Simulation summary

At the DFT (PBEsol) level, the band of the rock of CH3 bonded to Si (mixed with the wag of SiH2 bonded to C and Si; Si-C stretch of CH3 bonded to Si; the lower in wavenumber of 2 such; one mode per cell) at the reacting site after the step SiH3CH3(g) → SiH2CH3* + H* (at two bonded surface atoms (bare Si and bare Si)) on otherwise hydrogen-covered silicon (110) face (cell area 1.3 nm²) (remark: not checked against measurements; the product may have lower forms) shows an IR intensity per cell from the dynamic dipole normal to the surface of 10 km/mol.
At the r²SCAN+rVV10 level, the band of the antisymmetric Si-O stretch of O bonded to two Si (one mode per cell) at the reacting site before the step O-H* + O-SiCl3* → (O)2SiCl2* + HCl (earlier: SiCl4 binds at O-H and loses Cl as HCl) on amorphous SiO2 with 4.1 OH per nm² (1.5 nm² cell) (remark: not checked against measurements; one small patch, and a learned potential made the glass) shows an IR intensity per cell from the dynamic dipole normal to the surface of 200 km/mol.